DFT results

When the reaction HCOOH* → HCO* + OH* on Mo(110) precovered with 1.7 PhEt per nm² (1.75 nm² cell, PhEt: ethylbenzene) is calculated with rev-vdW-DF2 (remark: this method missed its lab check on clean surfaces' barriers; the search may have missed a lower arrangement of the layer; the clean surface's cell may differ in width), the change in apparent activation energy relative to the clean surface, both measured from the gas phase is 0.12 eV.
We ran RPBE//rev-vdW-DF2 on the surface reaction N$_2$H$_4$(ads) → NH$_2$NH(ads) + H(ads) on Ru(0001) precovered with 1.3 ethylcyclopentadienyl groups per nm² (1.59 nm² of surface per periodic cell) (remark: the clean surface's cell may differ in width) and found that its change in apparent activation energy relative to the clean surface, both measured from the gas phase is 0.41 eV.